Computed values

1. Cd1 In5 Li6 in P3m1: DFT-PBEsol (remark: doubtful) density of states within about 0.4 eV of the Fermi energy 0.147 states/eV per atom
2. B2 Fe1 Ni1 in Pmc2_1, uniaxial [100] strain of -2.25%: DFT-PBE strain energy per atom 4.361 meV atom⁻¹, σ (uniaxial, tension positive) -6.670 GPa
3. Ag1 Pd2 Sn1 in Pmm2: DFT-PBEsol ΔHf -0.4 eV/atom
4. Cr8 K2 Na1 O17 in Cm: DFT (r2SCAN) calculated k-mesh bandgap (can be wider than the actual bandgap, values under 0.1 eV given as 0) 0.00 eV
5. β-silicon nitride in P6_3/m, uniaxial [0001] strain of -1.6%: GFN1-xTB (tight binding) electron band mass 1.21 m0 [measured: Si3N4 (amorphous): electron mass 0.5 m_e (film, approximate value)]
6. Nb2 O8 V1 W1 in C2/m, +1.6% (100) biaxial strain: revPBE (remark: not the ground state) density of states within about 0.4 eV of the Fermi energy 0.557 states/eV per atom, DOS spin polarization near EF 12.62 %, maximum spin magnetic moment on a single atom 1.970 μ_B
7. Al2 Ta1 Ti1 in P3m1, -1.2% (0001) biaxial strain: EAM (force field) (remark: doubtful: it relaxed to a cell whose proportions differ from the given one's by over 8%) strain energy per atom 3.052 meV atom⁻¹, mean in-plane normal stress in the tension-positive convention -2.429 GPa
8. ordered In0.5Al0.5Sb in R3m, 0.5 GPa: MACE-MPA-0 (machine-learned potential) cell volume per atom 33 Å3/atom